First-principles data

Hf8FeZn2 [C2/m] / DFT-r2SCAN / m(Fe) 1.60 Bohr magnetons
NiPd6Cu [P4/mmm] / DFT-r2SCAN / m(Ni) 1.10 Bohr magnetons
NbCo4Ag [F-43m] / DFT-r2SCAN / m(Nb) -0.62 Bohr magnetons / m(Co) 1.79 Bohr magnetons / m(Ag) -0.05 Bohr magnetons
Ag5RhBr12 [C2/m] / r2SCAN+rVV10 / m(Rh) 0.10 Bohr magnetons
Ni2RhGe [Fmmm] / DFT-r2SCAN / m(Rh) 0.23 Bohr magnetons
FeRh2Zn [Fm-3m] / DFT-r2SCAN / m(Fe) 3.38 Bohr magnetons / m(Rh) 0.63 Bohr magnetons / m(Zn) -0.03 Bohr magnetons
anti-Th3P4-type Gd4Sb3 / r2SCAN+rVV10 / m(Gd) 7.37 Bohr magnetons / m(Sb) -0.13 Bohr magnetons
Cs2Pd2NpS4 [C2/m] / r2SCAN+rVV10 / m(Pd) -0.06 Bohr magnetons / m(Np) 3.02 Bohr magnetons
MnFeSi2 [Fm-3m] / DFT-r2SCAN / m(Mn) 0.23 Bohr magnetons / m(Fe) 0.30 Bohr magnetons
Ni2Rh5Pt2 [C2/m] / DFT-r2SCAN / m(Ni) 1.04 Bohr magnetons / m(Pt) 0.34 Bohr magnetons
Mn2Co3Ge [P-3m1] / DFT-r2SCAN / m(Ge) -0.06 Bohr magnetons
MgFePd6 [P4/mmm] / DFT-r2SCAN / m(Mg) -0.03 Bohr magnetons / m(Fe) 3.53 Bohr magnetons